Simulation summary

Task: estimate the r2SCAN+rVV10 result for the reaction P-O + HCl → P-Cl + H-O of one molecule with one P-O bond in borophosphosilicate glass (BPSG) with 3 B and 2 P atoms per 14 Si atoms (Si28B6P4O75 cell) (for one 1.56 Å P–O bond chosen for a low-energy transition state, attacked P bonded to 4 O, leaving O bonded to 1 P and 1 Si with a bond angle of 134°) (remark: the glass is a bond-switching model).
Answer: zero-point correction to the energy of the molecule beside the bond before it reacts (relative to the free gas and the empty glass) 0.07 eV and zero-point correction to the reaction energy (from the free gas and the empty glass) 0.14 eV

Task: estimate the r2SCAN+rVV10 result for the reaction Si-C + CH3OH → Si-OCH3 + H-C of one molecule with one Si-C bond in amorphous SiOCN network in which 11% of the atoms are hydrogen (simulation cell Si40O40N18C10H14) (bond length 1.98 Å, site chosen for a low transition state and low product, attacked atom Si (2 O, 1 N, 1 C), leaving atom C (2 H, 2 Si, at 97°, 109° and 140° to the bond)) (remark: the glass is a bond-switching model).
Answer: zero-point correction to the energy of the molecule beside the bond before it reacts (relative to the free gas and the empty glass) 0.14 eV, zero-point correction to the transition-state energy (relative to the free gas and the empty glass) 0.05 eV and zero-point correction to the reaction energy (from the free gas and the empty glass) 0.08 eV

Task: estimate the r2SCAN+rVV10 result for the reaction Si-O + H2 → Si-H + H-O of one molecule with one Si-O bond in amorphous SiO2 structure of typical density obtained via bond-switching moves (one representative site, d(Si–O) = 1.61 Å, ∠Si–O–Si = 146°, attacked Si bound to 4 O, leaving O to 2 Si) (remark: the glass is a bond-switching model).
Answer: zero-point correction to the energy of the molecule beside the bond before it reacts (relative to the free gas and the empty glass) 0.11 eV, zero-point correction to the transition-state energy (relative to the free gas and the empty glass) 0.13 eV and zero-point correction to the reaction energy (from the free gas and the empty glass) 0.25 eV

Task: estimate the r2SCAN+rVV10 result for the reaction Al-O + H2 → Al-H + H-O of one molecule with one Al-O bond in HfAl2O5 with an amorphous structure (for one 1.8 Å Al–O bond chosen for its low-energy transition state, attacked Al coordinated by 4 O, leaving O by 3 Al, Al–O–Al angles 120° and 131° to that bond) (remark: a learned potential made the glass; other bonds change too; includes a lasting rearrangement of the glass).
Answer: zero-point correction to the energy of the molecule beside the bond before it reacts (relative to the free gas and the empty glass) 0.14 eV and zero-point correction to the reaction energy (from the free gas and the empty glass) 0.20 eV

Task: estimate the r2SCAN+rVV10 result for the reaction Si-C + CH3OH → Si-OCH3 + H-C of one molecule with one Si-C bond in organosilicate glass (SiCOH) with 25% of the bridging O atoms replaced by CH2 (Si32C16O48H32 supercell) (at a typical Si–C linkage of 1.86 Å, target Si bonded to 2 O and 2 C, leaving C to 2 H and 2 Si, with Si–C–X angles of 108°, 110° and 118°) (remark: the glass is a bond-switching model).
Answer: zero-point correction to the energy of the molecule beside the bond before it reacts (relative to the free gas and the empty glass) 0.04 eV, zero-point correction to the transition-state energy (relative to the free gas and the empty glass) -0.08 eV and zero-point correction to the reaction energy (from the free gas and the empty glass) 0.06 eV

Task: estimate the r2SCAN+rVV10 result for the reaction Si-Si + HBr → Si-Br + H-Si of one molecule with one Si-Si bond in hydrogenated amorphous silicon carbide (SiC:H) with 42% H (modelled as Si40C44H60) (at one 2.39 Å bond picked as typical, with the attacked Si bonded to 1 H, 2 C and 1 Si, and the leaving Si to 2 C and 2 Si at angles of 95°, 115° and 130° to the bond) (remark: the glass is a bond-switching model).
Answer: zero-point correction to the energy of the molecule beside the bond before it reacts (relative to the free gas and the empty glass) 0.06 eV and zero-point correction to the reaction energy (from the free gas and the empty glass) 0.10 eV

Q: What does r2SCAN+rVV10 give for the reaction As-Se + H2 → As-H + H-Se of one molecule with one As-Se bond in As2Se3 with an amorphous structure (attack on As bonded to 3 Se, cleaving one 2.52 Å bond to Se that bridges 2 As at 87°, site chosen for low product energy) (remark: a learned potential made the glass)?
A: The zero-point correction to the energy of the molecule beside the bond before it reacts (relative to the free gas and the empty glass) is 0.07 eV, the zero-point correction to the transition-state energy (relative to the free gas and the empty glass) is 0.02 eV and the zero-point correction to the reaction energy (from the free gas and the empty glass) is 0.13 eV.

Task: estimate the r2SCAN+rVV10 result for the reaction Si-C + CH3OH → Si-OCH3 + H-C of one molecule with one Si-C bond in amorphous silicon oxycarbide with 9% C and no H (modelled as Si42C10O64) (at one 1.92 Å bond picked as typical, with the attacked Si bonded to 2 O and 2 C, and the leaving C to 4 Si at angles of 100°, 110° and 113° to the bond) (remark: the glass is a bond-switching model).
Answer: zero-point correction to the energy of the molecule beside the bond before it reacts (relative to the free gas and the empty glass) 0.04 eV, zero-point correction to the transition-state energy (relative to the free gas and the empty glass) -0.06 eV and zero-point correction to the reaction energy (from the free gas and the empty glass) 0.10 eV

Q: What does r2SCAN+rVV10 give for the reaction Hf-O + H2S → Hf-SH + H-O of one molecule with one Hf-O bond in HfO2 with an amorphous structure (for one 2.12 Å Hf–O bond chosen for its low-energy transition state, attacked Hf coordinated by 7 O, leaving O by 3 Hf, Hf–O–Hf angles 103° and 141° to that bond) (remark: a learned potential made the glass; other bonds change too)?
A: The zero-point correction to the energy of the molecule beside the bond before it reacts (relative to the free gas and the empty glass) is 0.10 eV.